{"formula": "zinc-blende GaAs", "sg": "F-43m", "case": "point defect Fe_i, net charge +2, S = 2 spin state, roughly trigonal (C_3v)", "xc": "DD-PBE0 on HSE06 geometries", "net spin on all the As atoms [electrons]": 0.68, "net spin on all the Fe atoms [electrons]": 3.15, "net spin on all the Ga atoms [electrons]": 0.18}
{"formula": "4H-SiC", "case": "As_Si-Cl_C pair, 4H, charge -1, S=1/2, C_h and Si_h sites, nearly C1-symmetric", "xc": "HSE06 hybrid DFT", "net spin on all the As atoms [electrons]": 0.00, "net spin on all the C atoms [electrons]": 0.30, "net spin on all the Cl atoms [electrons]": 0.02, "net spin on all the Si atoms [electrons]": 0.68}
{"formula": "wurtzite GaN", "case": "As_N-Mn_Ga pair, -1 charge state, S = 5/2, near-C3v symmetry", "xc": "r2SCAN on HSE06 geometries", "net spin on all the As atoms [electrons]": 0.06, "net spin on all the Ga atoms [electrons]": 0.18, "net spin on all the Mn atoms [electrons]": 4.35, "net spin on all the N atoms [electrons]": 0.41}